DFT results

## the reaction Al(CH3)3* → Al(CH3)2* + CH3* on Al/Co-terminated CoAl(110) precovered with 14.3 Al per nm², 0.91 nm² cell
harmonic transition-state theory on optB88-vdW//rev-vdW-DF2 results
remark: the same calculation in rev-vdW-DF2 missed its lab check on clean surfaces' barriers; no saddle, as the path falls straight to the products; may be too fast, as any rise to the separated fragments isn't counted; DFT didn't follow the whole path
base-10 logarithm of the reactive sticking coefficient at 300 °C: 0.0

## splitting of FeH(CO)⁺ in vacuum into neutral FeH and the CO cation
ωB97M-V//ωB97X-D3(BJ) results
remark: not checked against measurements
dissociation energy at 0 K: 7.69 eV

## neutral Ne atom interacting with a neutral Tc atom in vacuum, lowest electronic state found, relative to the separate atoms
scalar-relativistic PBE0 results
remark: not checked against measurements
interaction energy ΔE$_{int}$ at 0.5 Å: 866.1 eV
interaction energy ΔE$_{int}$ at 0.6 Å: 472.3 eV
interaction energy ΔE$_{int}$ at 0.7 Å: 268.2 eV
interaction energy ΔE$_{int}$ at 0.8 Å: 162.2 eV
interaction energy ΔE$_{int}$ at 0.9 Å: 103.7 eV
interaction energy ΔE$_{int}$ at 1 Å: 68.23 eV

## antipolar orthorhombic (Pbca) Hf0.5Zr0.5O2 with Gd on 6.25% of the cation sites and Ta on 6.25% of the cation sites, stress-free, one quasi-random Hf14Zr14Gd2Ta2O64 cell
DFT (r2SCAN) results
remark: not checked against measurements
minimum pseudocubic lattice parameter: 5.043 Å
length of the middle pseudocubic axis: 5.097 Å
long-axis lattice parameter of the pseudocubic cell: 5.257 Å

## gas-phase reaction Si(CH3)3(OCH3) + cyclo[CH2SiH2CH2SiH2] → Si(CH3)3(CH2SiH2CH2SiH2OCH3), second reactant: a molecular model of a carbosilane ring of two Si; surface modeled: a low-k organosilicate
transition-state theory with Eckart tunneling on r²SCAN-D4//ωB97X-D3(BJ) results
remark: not checked against measurements
log₁₀ of the second-order rate constant (cm³ molecule⁻¹ s⁻¹) in the infinite-pressure limit at 100 °C: -39.5
log₁₀ of the second-order rate constant (cm³ molecule⁻¹ s⁻¹) in the infinite-pressure limit at 200 °C: -34.6
log₁₀ of the second-order rate constant (cm³ molecule⁻¹ s⁻¹) in the infinite-pressure limit at 300 °C: -31.4
log₁₀ of the second-order rate constant (cm³ molecule⁻¹ s⁻¹) in the infinite-pressure limit at 400 °C: -29.1

## oxidation of the Si–Ge bond in the SiGe cluster model SiH(GeH$_3$)(SiH$_3$)-GeH$_3$ by HO$_2$⁻ in water, 3 further explicit waters, etchant at 1 mol/L, multistep oxidation
LC-ωPBE-D3(BJ)/SMD//B3LYP-D4 results
remark: this method missed its lab check
ΔG$_{RC}$ relative to isolated reactants (T = 25 °C): 16.7 kJ mol⁻¹
relative Gibbs energy of TS1 (Si-O formation, 25 °C, separated reactants taken as zero): 43.5 kJ mol⁻¹
Gibbs free energy of the intermediate (adduct) relative to the separated reactants at 25 °C: 30.5 kJ mol⁻¹
TS2 free energy at 25 °C referenced to infinitely separated reactants (Ge-O bond making, Si-Ge and O-O bond breaking): 77.6 kJ mol⁻¹
free energy of the product complex with respect to the isolated reactants at 25 °C: -398.2 kJ mol⁻¹

## H-covered Ge(111) with one adatom bound to each topmost Ge, etch step (*Ge)2GeF2 + HF(g) + NH3(g) → (*Ge)GeF3 + *GeH + NH3(g) (HF breaking the Ge-Ge back bond, with NH3 as the proton's relay; once the site has reacted with 1 HF), 1.25 nm² cell
HSE06-D3(BJ)//r²SCAN+rVV10 with a ωB97M-V cluster correction results
remark: r2SCAN+rVV10 missed its lab check on barriers
activation energy E$_a$ with respect to the adsorbed reactant state: 1.54 eV
energy of the transition state with respect to the infinitely separated reactants: 0.57 eV
transition-state energy relative to the adsorbed products: 1.00 eV

## aqueous cleavage of the Si-H bond of Si(SiH3)(CH3)(OH)-H (a cluster model of silicon with carbon) by OH⁻, 3 further explicit waters, etchant at 1 mol/L, associative path
PBE0-D3(BJ)/SMD//B3LYP-D4 results
remark: this method missed its lab check; the change with temperature is unreliable
log10 of the pseudo-first-order Eyring rate constant per bond in s⁻¹ at 80 °C and 1 mol/L etchant: 3.8

## neutral Xe atom interacting with a neutral Hf atom in vacuum, lowest electronic state found, relative to the separate atoms
scalar-relativistic CCSD(T) results
remark: not checked against measurements
interaction energy ΔE$_{int}$ at 0.4 Å: 8388.8 eV
interaction energy ΔE$_{int}$ at 0.8 Å: 767.8 eV
interaction energy ΔE$_{int}$ at 0.9 Å: 479.5 eV
interaction energy ΔE$_{int}$ at 1 Å: 311.8 eV
interaction energy ΔE$_{int}$ at 1.1 Å: 207.7 eV

## alpha-quartz SiO2 (P3221), C on O's site, charge 0, spin 1, about C1 symmetry, nucleus: O with 2 Si at 1.60 to 1.61 Å, 2.77 Å from the atom with the most spin
hybrid DFT (HSE06) results
¹⁷O A-tensor eigenvalue of smallest magnitude: -3.41 MHz
principal component of A(¹⁷O) with the second-largest magnitude: -3.99 MHz
largest-magnitude principal value of the ¹⁷O hyperfine tensor: -8.60 MHz
core spin-polarisation contribution to A$_{iso}$(¹⁷O): 1.27 MHz

## AlFI* → AlI* + F* on the Al-terminated Al$_3$Ta(110) surface
rev-vdW-DF2 results
remark: this method missed its lab check
activation energy from the adsorbed reactant: 0.66 eV

## gas-phase reaction Co(mmp)3 → Co(mmp)2 + mmp, mmp: 1-methoxy-2-methyl-2-propoxo
PBE0-D3(BJ) results
remark: not checked against measurements; a ground state's spin is unsure
DH_298 (bond dissociation enthalpy): 181.5 kJ mol⁻¹
ΔS$_{rxn}$ at 298 K and 1 bar: 215 J/(mol K)